Calculations on Mg32S6Se25Te (space group #187) with r2SCAN yield a density ρ of 3.95 g cm⁻³, an energy relative to competing phases of 39 meV atom⁻¹ and a cohesive energy (E_coh) of 3.61 eV/atom.
Calculations on the (210) IrO6Os2 surface (space group #60) with r2SCAN yield a surface energy of 1.56 J m-2.
With r2SCAN, we obtain for C4Hf4NSc (space group #139) a ΔHf of -1.28 eV/atom.
With G0W0 from r2SCAN (with r2SCAN's spin-orbit coupling added), we obtain for Ag2Cl4HfI2 (space group #2) a calculated G0W0+SOC direct band gap of 4.13 eV and a calculated energy of the minimum direct gap above Eg in G₀W₀ with SO coupling of 0.24 eV.
With r2SCAN, we obtain for HfPt5Sn (space group P4/mmm) a magnetic moment per atom of 0.00 μB/atom.
Calculations on Al3FeScZr (space group #160) with r2SCAN yield a density ρ of 4.43 g cm⁻³, an energy relative to competing phases of 18 meV atom⁻¹, a cohesive energy (E_coh) of 4.67 eV/atom and a total DOS at the Fermi energy of 0.60 per eV per atom.
With r2SCAN, we obtain for the (010) BF4NaO4SSr surface (space group #59) a surface energy of 0.23 J m-2.
Calculations on As2O7Zn2 (space group #43) with r2SCAN yield a magnetic moment per atom of 0.00 μB/atom.